Computed values

HfPtSi2 (Pmc21), (010) surface, 6.8 Å film; GGA-PBE; work function 3.4 eV